formula & symmetry & case & functional & remark & result \\
\hline
the gas-phase dissociation HfHCl → HfCl + H & - & - & CCSD(T)//ωB97X-D3(BJ) & not checked against measurements & 0 K bond dissociation energy 2.81 eV \\
Ni5Al3 & Cmmm & Vac_Ni, 4-fold Wyckoff position with ..2/m symmetry, setting with a < b & r2SCAN + dilute-defect thermodynamics & this method missed its lab check on diffusion in compounds & effective formation energy at 300 °C in the stoichiometric crystal 1.22 eV; apparent defect formation energy at 300 °C, 0.2 at.% excess Al 1.06 eV; apparent defect formation energy at 300 °C, 0.2 at.% excess Ni 1.39 eV \\
rock salt Ga0.75Sc0.25N with O on 12.5% of the anion sites and compensating vacancies on 4.17% of the cation sites & - & stress-free, one quasi-random Ga34Sc12N42O6 cell & r2SCAN & not checked against measurements & a-axis lattice parameter 4.301 Å \\
otherwise H-covered 4H-SiC(000-1) & - & reaction C2H2(g) → C2H2* (addition to dangling bonds; one C atom bonds to each site) at two neighbouring top atoms (bare C and bare C), 0.98 nm² cell & transition-state theory on rev-vdW-DF2//r2SCAN+rVV10 & r2SCAN+rVV10 missed its lab check on barriers; a spin crossing wasn't calculated; its electronic state is in doubt & common logarithm of the barrier-crossing frequency per free site, in s⁻¹, from the gas at 1 Torr and 1100 °C 4.1; common logarithm of the barrier-crossing frequency per free site, in s⁻¹, from the gas at 1 Torr and 1350 °C 4.1; common logarithm of the barrier-crossing frequency per free site, in s⁻¹, from the gas at 1 Torr and 1600 °C 4.2 \\
Pt(PF3) → Pt + PF3 (gas phase) & - & - & CCSD(T)//ωB97X-D3(BJ) & not checked against measurements; includes a large, rough spin-orbit shift; a ground state's spin is unsure & 0 K bond dissociation energy 3.02 eV \\
gaseous BuPO3H2⁺ & - & doublet, rearranged, cation of: butylphosphonic acid & ωB97X-D3(BJ) & - & zero point energy (ZPE) 4.222 eV \\
OH-terminated amorphous HfO2 (6.7 OH nm⁻²) & - & reaction O-H* + Hf(NMe2)4 → O-Hf(NMe2)3* + HNMe2 (Hf(NMe2)4 = tetrakis(dimethylamido)hafnium) at a full inhibitor layer of benzenethiol (bound by PhSH + OH* → C6H5S* + H2O; 4.2 per nm²), 1.19 nm² surface unit cell & ωB97M-V//r2SCAN+rVV10 & not checked against measurements; a surface atom is drawn up, over an unknown barrier; one patch of a glass that a learned potential made; other bonds change too & overall energy change of reaction from isolated reactants to isolated products 0.57 eV \\
non-crystalline Y2Si2O7 & - & reaction Y-O + H2O → Y-OH + H-O of one molecule with one Y-O bond, reaction at one typical 2.19 Å bond, where the attacked Y has 7 O ligands and the departing O binds 1 Si and 2 Y at 108° and 141° to that bond & r2SCAN+rVV10 & this method missed its lab check on reaction energies; a learned potential made the glass; other bonds change too; the search is unsure in glasses with a metal; the attacked bond doesn't fully break & ΔG_rxn (25 °C, each gas at 1 bar) 0.80 eV; ΔG_rxn (400 °C, each gas at 1 bar) 1.45 eV; ΔG_rxn (900 °C, each gas at 1 bar) 2.28 eV \\
surface dissociation step CH3CHCH2* + * → CH2CHCH2* + H* on Co/Si-terminated CoSi2(110) & - & - & rev-vdW-DF2 & not checked against measurements & Δ_rE for separately adsorbed species 0.42 eV \\
O vacancy with added H and F near the interface of amorphous HfO2 on amorphous In2O3 & - & 0.6 Å from interface 1 on the amorphous In2O3 side & HSE06 & one site in one model; shallow levels aren't counted; its depth differs with its charge & most stable charge state over the full E_F range of the a-In2O3 bandgap 2 e \\
Pd5B2 & C2/c & - & RPBE//rev-vdW-DF2 & not checked against measurements; counts from a falsely ferromagnetic state of an element & harmonic-level free energy change on formation from the elements at 200 °C -0.282 eV atom⁻¹; harmonic-level free energy change on formation from the elements at 300 °C -0.286 eV atom⁻¹; harmonic-level free energy change on formation from the elements at 400 °C -0.290 eV atom⁻¹ \\
alpha-quartz silicon dioxide & - & Hf_Si & DD-RSH-CAM & - & distance between Hf and its nearest neighbor O in the -2 charge state 1.91 Å; Δr(Hf) from the lattice site, q = -2 0.59 Å \\
amorphous indium-gallium oxide (2:1 In:Ga) & - & O atom (bonded to 3 In and 1 Ga; 3.30 Å from the defect) at interstitial H (charge -1; as a hydroxyl; nearest metals Ga at 2.4 Å, In at 2.4 Å, Ga at 2.4 Å, In at 2.7 Å and Ga at 2.7 Å) & LAK on r2SCAN geometries & such values missed their lab check; a learned potential made the glass; the structure isn't a minimum in HSE06; metals trap two of the electrons, and in HSE06 such forms are almost never as stable as charge +1 & NQCC C_Q for ¹⁷O 3.18 MHz \\
cleavage of a bond to H in SiH2N(C(CH3)(NCH3))(CH3)* forming SiHN(C(CH3)(NCH3))(CH3)* and H* on iridium (111) & - & - & harmonic transition-state theory on optB88-vdW//rev-vdW-DF2 & the same calculation in rev-vdW-DF2 missed its lab check on barriers; the saddle is mainly another motion than the bond's breaking & log10 k_f(200 °C) in s⁻¹ 12.6; log10 k_f(300 °C) in s⁻¹ 12.6; log10 k_f(400 °C) in s⁻¹ 12.7; log₁₀(k_−1/s⁻¹), reverse step, per site with θ = 1 for each reacting adsorbate, T = 300 °C 4.8 \\
amorphous Si3N4 functionalized with NH2 (4.3/nm²) and NH (4.3/nm²) & - & etch step (*N)2SiF2 + HF(g) → (*N)SiF3 + *NH (HF breaking the Si-N back bond, with a neighbouring group of the surface as the proton's relay; once the site has reacted with 1 HF), central Si with r(Si–F) = 1.59, 1.60 Å and r(Si–N) = 1.72, 1.73 Å before reaction, scissile bond 1.73 Å, A_cell = 1.16 nm² & HSE06-D3(BJ)//r2SCAN+rVV10 & one patch of a glass that a learned potential made; one site of one small amorphous model; the surface is metastable, as it has a lower form & calculated electronic gap of the starting thin slab model, counting surface states 4.62 eV; highest occupied level of the slab relative to the vacuum level before reaction -5.64 eV; lowest unoccupied level of the slab relative to the vacuum level before reaction -1.02 eV \\
the gas-phase dissociative electron attachment e⁻ + HfCl4(NMe3) → HfCl3(NMe3)⁻ + Cl & - & - & PBE0-D3(BJ)//ωB97X-D3(BJ) & not checked against measurements & 0 K thermochemical threshold energy 4.59 eV \\
non-crystalline Al2SiO5 & - & one N2 molecule, guest in the most stable position of one cell, its centre 2.48 Å from the nearest atom of the empty glass, nearest guest–host pair N–O at 2.48 Å & PBE0-D3(BJ) on r2SCAN+rVV10 geometries & not checked against measurements; a learned potential made the glass & incorporation energy relative to the isolated gas species (negative if bound) 0.84 eV \\
non-crystalline Ta2O5 & - & reaction Ta-O + H2 → Ta-H + H-O of one molecule with one Ta-O bond, at a typical Ta–O–Ta linkage of 145°, breaking bond 1.95 Å, target Ta bonded to 6 O, leaving O to 2 Ta & transition-state theory on r2SCAN+rVV10 & not checked against measurements; a learned potential made the glass; other bonds change too; reducing the cations instead may be far more favourable; the attacked bond doesn't fully break; a higher saddle may lie on the way; the search may have missed a lower form; no tunnelling or back reaction & log10 of the frequency factor in s⁻¹ at 25 °C, zero-point term included 13.1; log10 of the frequency factor in s⁻¹ at 400 °C, zero-point term included 12.6; log10 of the frequency factor in s⁻¹ at 900 °C, zero-point term included 12.4 \\
the gas-phase dissociative electron attachment e⁻ + SiCl2(OH)2 → SiCl2(OH) + OH⁻ & - & - & CCSD(T)//ωB97X-D3(BJ) & not checked against measurements & 0 K thermochemical threshold energy 3.93 eV \\
gas-phase reaction HfCpCl3 + Si(OCH3)(OSiH3)3 → Hf(CH3O)Cl3 + Si(OSiH3)3(cyclo[CHCHCHCHCH]) & - & second reactant: a molecular model of a methoxy group; surface modeled: silica & transition-state theory with Eckart tunneling on ωB97M-V//ωB97X-D3(BJ) & not checked against measurements; another of the model's groups binds in the highest saddle, which may lie too low & log10 rate constant (cm3 molecule-1 s-1, 100 °C, high-P limit) -40.3; log10 rate constant (cm3 molecule-1 s-1, 200 °C, high-P limit) -35.7; log10 rate constant (cm3 molecule-1 s-1, 300 °C, high-P limit) -32.6; log10 rate constant (cm3 molecule-1 s-1, 400 °C, high-P limit) -30.4 \\
trisilylamine adsorbed on bare β-Ga2O3(010) & - & coverage 0.73 per nm², reacted: split into Si3NH8 (on Ga and O) and H (on Ga), 1 Si-H bond opened & ωB97M-V//r2SCAN+rVV10 & not checked against measurements; the surface is metastable, as it has a lower form; other products may be lower & energy of reactive adsorption from the gas phase, negative for exothermic adsorption -3.76 eV \\
the gas-phase dissociative ionization e⁻ + B(SiH3)3 → B(SiH3)2 + SiH3⁺ + 2 e⁻ & - & - & B2GP-PLYP-D3(BJ)//ωB97X-D3(BJ) & not checked against measurements & 0 K thermochemical threshold energy 11.46 eV \\
Si0.5Ge0.5(100)-(2×1), with one H on each dimer atom & - & band of the symmetric N-C stretch of CH3 bonded to N (mixed with the rock of CH3 bonded to N; 3 modes per cell) at the reacting site after the step Si-H* + Hf(NMe2)4 → Si-Hf(NMe2)3* + HNMe2, 1.2 nm² cell & rev-vdW-DF2 & not checked against measurements; one random arrangement of the alloy; the product may have lower forms & IR band intensity per simulation cell (electric field along the surface normal) 13 km/mol \\
gas-phase oxidative addition Ir(C2H4)Cp + H2O → IrH(C2H4)Cp(OH) & - & - & PW6B95-D3(BJ)//ωB97X-D3(BJ) & the same calculation in ωB97M-V missed its lab check on activation energies & H(TS) − H(separated reactants) at 298 K on the singlet (S = 0) surface 10.7 kJ mol⁻¹ \\
MgO & Fm-3m & interstitial Au, in the growth that favours it most, with chemical potentials relative to the elements of 0 eV for Au & r2SCAN with HSE06 band edges & a lower state may be missing; an unsure finite-size correction; not checked against measurements & formation energy in the +3 charge state with the Fermi level at the valence band maximum 5.42 eV; formation energy in the +2 charge state with the Fermi level at the valence band maximum 6.25 eV \\
rutile stannic oxide & - & Pt_Sn, charge q = 0, n_def = 1×10²⁰ cm⁻³ & r2SCAN + T-matrix and Boltzmann transport & this method missed its lab check & mean phonon relaxation rate due to defect scattering at 1.5 THz 0.53 ns⁻¹; mean phonon relaxation rate due to defect scattering at 2 THz 1.6 ns⁻¹; mean phonon relaxation rate due to defect scattering at 3 THz 9.0 ns⁻¹; mean phonon relaxation rate due to defect scattering at 4 THz 30 ns⁻¹; mean phonon relaxation rate due to defect scattering at 6 THz 28 ns⁻¹; mean phonon relaxation rate due to defect scattering at 8 THz 54 ns⁻¹ \\
gallium(III) nitride & - & (Vac_Ga–O_N) defect complex, charge +1, spin 3/2, about Cs symmetry, nucleus: Ga with 4 N at 1.93 to 1.94 Å, 1.94 Å from the atom with the most spin, mean of 2 alike & r2SCAN on HSE06 geometries & a state with opposed spins is lower; the ground state is unsure; the isotropic part lacks core polarization; in a test radical the isotropic part was over 25% off the all-electron value & isotropic hyperfine parameter a(⁶⁹Ga) -35.0 MHz; Ga-69 dipolar hyperfine constant A_dip (A∥ = A_iso + 2A_dip) 1.04 MHz \\
the gas-phase dissociation TaF4(OtBu)⁺ (rearranged) → TaF4 + OtBu⁺ (rearranged) & - & - & ωB97M-V//ωB97X-D3(BJ) & not checked against measurements & reaction energy for dissociation at 0 K 1.03 eV \\
vapor-phase SiCl2 insertion into a bond of ZrCl4 producing Zr(SiCl3)Cl3 & - & - & ωB97X-D3(BJ) & - & reacting Zr-Cl bond length in reactant 1 2.31 Å; MBO(Zr–Cl) for the reacting bond in the first reactant 1.12; Hirshfeld atomic charge on zirconium in reactant 1 0.63 e \\
F/a-Al2O3 at 7.2 F atoms nm⁻² & - & surface O atom (bonded to O and 3 Al; 3.6 Å below the adsorbate-free surface's top heavy atom) beside reacted XeF2 (split into Xe (with no bond to the surface) and 2 × F (on Al)), 0.90 nm⁻² coverage & r2SCAN ΔSCF on r2SCAN+rVV10 geometries & its lab check passed, but had no case like this; one small patch, and a learned potential made the glass; the surface is metastable, as it has a lower form; other products may be lower; less sure, as electrons probably drifted into a level that the hole pulls down & oxygen 1s ionisation energy referred to the adsorbate-free surface's vacuum level after calibration against a single measured line 539.33 eV; O 1s relative binding energy (substrate line set to zero) 1.61 eV; final-state component of the O 1s CLS (referenced to the substrate line) -0.65 eV \\
O interstitial in low-density amorphous InGaZnO4 (5.53 g/cm³) & - & at a site where it rests at charge 0 as a peroxide ion, with O bonded to In at 2.29 Å, In at 2.29 Å, and O bonded to In at 2.12 Å, In at 2.22 Å, In at 2.31 Å, Fermi level at the conduction band minimum, against ½O2 & HSE06 & a learned potential made the glass; not checked against measurements, and a related check on crystals missed; one site in one model & defect formation energy, q = 0 1.26 eV; defect formation energy, q = -2 -1.17 eV \\
m-Hf0.5Zr0.5O2 (011) slab in vacuum (P21/c, 8 cation layers) & - & alternating Hf and Zr planes, bare surfaces & one-shot HSE06 on r2SCAN+rVV10 orbitals and geometries & not checked against measurements; the k-mesh can miss a band edge & E_ea relative to the bulk conduction-band edge (mean of both sides) 1.60 eV \\